B1 SrS; r²SCAN with independent particles and HSE06's gap, where absorption reaches 1 per μm (remark: by direct transitions alone, 0.52 eV above the indirect gap); E(α = 1 μm⁻¹): 3.99 eV